Computed values

chalcopyrite AgGaS2 (space group I-42d) was studied in r²SCAN, where its lattice parameter c equals 10.392 angstrom. When it is measured, c = 10.28 Å.